Simulation summary

1. Pb₃CdSSe₃ [#44]: hybrid DFT (HSE06) calculated smallest direct gap 1.582 eV, hole effective mass (harmonic mean over directions) 0.224 m₀